Within transition-state theory on HSE06-D3(BJ)//r2SCAN+rVV10 (no better than guessing on published processes), the initial uptake of bis(2,4-dimethylpentadienyl)ruthenium with no inhibitor on amorphous WO3 surface (4.1 OH nm⁻²) representing the native oxide on W compared with the amorphous SiO2 surface (4.1 OH nm⁻²) (gas-phase precursor at a pressure of 10 Pa) (remark: r2SCAN+rVV10 missed its lab check on sticking probabilities; first steps on ideal surfaces, not a film's selectivity; one patch of a glass that a learned potential made; the limits are for a further step that takes 1 s or no time; the slab has a lower form; this approach missed its lab check on selectivity; uptake on SiO2 is rough) is found to have a lower limit of the base-10 logarithm of the rate of uptake on oxidised W relative to that on SiO2 at 150 °C of 0.0 and an upper limit of lg(R_W,ox/R_SiO2) at T = 150 °C of 9.0.